{"compound": "trigonal Mg2Pd3Sb", "space_group": "P-3m1", "system": "Mg_Sb^{0}, 36 atoms per supercell", "method": "r2SCAN meta-GGA", "avg. 1NN radial relaxation around the defect (+ outward, − inward) [Å]": -0.050, "max. displacement of host atoms [Å]": 0.128}
{"compound": "rhombohedral InSnBr3(11-20) surface", "space_group": "R3c", "system": "d_slab = 15.9 Å", "method": "HISS", "calculated minimum direct band gap [eV]": 2.789}
{"compound": "rhombohedral NaLuSe2(11-20) surface", "space_group": "R-3m", "system": "d_slab = 4.0 Å", "method": "HSE06 hybrid DFT", "ionization potential (IP) [eV]": 6.2}
{"compound": "hexagonal CaZnPH", "space_group": "P63mc", "method": "r2SCAN+rVV10", "conduction-band effective mass [m_e]": 0.40}
{"compound": "tetragonal Fe5Co4Ni", "space_group": "P4/m", "method": "EAM (force field)", "VRH shear modulus G [GPa]": 62.78, "modulus of elasticity (Hill average) [GPa]": 168.3, "c11 [GPa]": 269.6, "c12 [GPa]": 95.54, "c13 [GPa]": 161.1, "c33 [GPa]": 203.6}
{"compound": "tetragonal SrCuScN", "space_group": "P4/nmm", "method": "SOGGA11", "calculated band gap E_g [eV]": 0.0}
{"compound": "tetragonal Mg3ScNi4(110) surface", "space_group": "P4/mmm", "system": "d_slab = 10.9 Å", "method": "MACE-MPA-0 (machine-learned potential)", "E_surf [J m-2]": 1.2}
{"compound": "L-Mg2NF(110) surface", "system": "d_slab = 7.4 Å", "method": "r2SCAN meta-GGA", "EA [eV]": 3.3}
{"compound": "monoclinic CoC4N2H8O4", "space_group": "C2/m", "system": "H_i^{0}, 38 atoms per supercell", "method": "r2SCAN meta-GGA", "total spin magnetic moment of the cell [μB]": 5, "maximum atom-resolved spin moment [μB]": 2.569}
{"compound": "Y2Pt3AgGe4", "space_group": "P-4m2", "system": "neutral Pt-on-Y antisite, 30-atom cell", "method": "rMS-RPBEl", "average DOS within approximately ±0.4 eV of the Fermi level [states/eV per atom]": 0.415}
{"compound": "Co2PtNi4", "space_group": "Imm2", "system": "(100) surface, 3.8 Å film", "method": "EAM (force field)", "E_surf [J m-2]": 2.4}
{"compound": "tetragonal SrRh2Sn2", "space_group": "P4/nmm", "method": "AM05", "average DOS within approximately ±0.4 eV of the Fermi level [states/eV per atom]": 0.593}
{"compound": "tetragonal LaPd9In2", "space_group": "P4/mmm", "method": "HSE12s", "average DOS within approximately ±0.4 eV of the Fermi level [states/eV per atom]": 0.327}
{"compound": "orthorhombic Sr3PbCu2O4F4", "space_group": "Amm2", "method": "SevenNet-l3i5 (machine-learned potential)", "cell volume per atom [Å^3/atom]": 15}
{"compound": "tetragonal Zr2NbSb", "space_group": "P4/mmm", "method": "WC", "average DOS within approximately ±0.4 eV of the Fermi level [states/eV per atom]": 0.714}
{"compound": "rhombohedral Sc3InS", "space_group": "R-3m", "system": "Ge_In, site fraction 1/7", "method": "r2SCAN meta-GGA", "average DOS within approximately ±0.4 eV of the Fermi level [states/eV per atom]": 0.758}
{"compound": "rhombohedral ScSiSe3", "space_group": "R-3", "system": "nanosheet, layer count 1", "method": "r2SCAN+D3(BJ)", "formation energy per atom [eV per atom]": -1.2}
{"compound": "tetragonal Ir3ZnGa2", "space_group": "P4/mmm", "system": "Mg_Zn, site fraction 1/4", "method": "r2SCAN meta-GGA", "substitution energy [eV]": -0.6}
{"compound": "tetragonal Ba3Au4Al4", "space_group": "I-42m", "system": "Sr_Ba, site fraction 1/9", "method": "HSE06 hybrid DFT", "average DOS within approximately ±0.4 eV of the Fermi level [states/eV per atom]": 0.579}
{"compound": "hexagonal HfV6P4", "space_group": "P-6m2", "system": "Hf_V^{0} (4-fold site), 33 atoms per supercell", "method": "BLYP", "average DOS within approximately ±0.4 eV of the Fermi level [states/eV per atom]": 0.841}
{"compound": "trigonal Ti6Ta2Mo", "space_group": "P-3", "method": "PET-OMat-S (machine-learned potential)", "c44 [GPa]": 31.41, "ν_H": 0.371, "longitudinal acoustic velocity (polycrystalline average) [km/s]": 4.708, "transverse acoustic velocity v_T in polycrystalline form [km/s]": 2.131, "elastic Debye temperature θ_D [K]": 277.3}
{"compound": "HfSb2", "space_group": "I4/mcm", "method": "PET-OMat-S (machine-learned potential)", "lowest ω_opt(Γ) (< 0 if imaginary) [cm^-1]": 41.01}
{"compound": "hexagonal Zr2V3Ru(10-10) surface", "space_group": "P63/mmc", "system": "d_slab = 13.6 Å", "method": "HSE06 hybrid DFT", "remark": "doubtful: it includes the strain energy of another functional's geometry", "E_surf [J m-2]": 2.4}
{"compound": "Sr2GeO4", "space_group": "Fddd", "system": "Ga substituting for Ge, 1 in 4", "method": "HSE06 hybrid DFT", "calculated largest energy gap near the Fermi level [eV]": 4.171, "calculated energy gap between occupied and unoccupied states [eV]": 0.315, "total spin magnetic moment of the cell [μB]": 1, "maximum atom-resolved spin moment [μB]": 0.225}
{"compound": "Pd4Ag3", "system": "(101) surface slab, ≈8-Å-thick layer, film plane {771} in the underlying cubic frame", "method": "DFT (PBEsol)", "average DOS within approximately ±0.2 eV of the Fermi level [states/eV per atom]": 0.941}
{"compound": "orthorhombic BaCa2Ti3F18", "space_group": "Immm", "method": "PET-MAD-S 1.6 (machine-learned potential)", "formation energy per atom [eV per atom]": -3.9}
{"compound": "monoclinic LaSeO3F(001) surface", "space_group": "P21/m", "system": "d_slab = 13.4 Å", "method": "r2SCAN meta-GGA", "EA [eV]": 1.2}
{"compound": "Ni6AuZn5", "space_group": "P2/m", "method": "r2SCAN meta-GGA", "a [Å]": 4.230, "b-axis lattice constant [Å]": 5.458, "lattice parameter c [Å]": 6.321, "volumetric mass density [g cm⁻³]": 10.10, "average nearest-neighbor distance [Å]": 2.467, "conventional unit-cell parameter β [degrees]": 99.14}
{"compound": "triclinic ZrSn3S7Se", "space_group": "P1", "system": "As_S (site 3 of 7), site fraction 1/14", "method": "DFT-LDA", "remark": "doubtful: the moment doesn't fit the electron count, so bands are partly filled on this k-mesh", "calculated energy gap between occupied and unoccupied states [eV]": 0.000}
{"compound": "Ca2Pt3PdZn4", "space_group": "C222", "system": "Al substituting for Zn (site 2 of 3), 1 in 12", "method": "DFT (PBEsol)", "remark": "doubtful: it relaxed to a cell whose proportions differ from the given one's by over 8%", "substitution energy [eV]": -0.9}
{"compound": "Ga7AlP4As4", "space_group": "R3m", "method": "GFN1-xTB (tight binding)", "VRH shear modulus G [GPa]": 34.26, "modulus of elasticity (Hill average) [GPa]": 87.05, "c11 [GPa]": 114.9, "c12 [GPa]": 41.08, "c13 [GPa]": 33.71, "c33 [GPa]": 121.7}
{"compound": "trigonal Cd3S2Te(11-20) surface", "space_group": "P3m1", "system": "d_slab = 10.7 Å", "method": "r2SCAN meta-GGA", "EA [eV]": 4.1}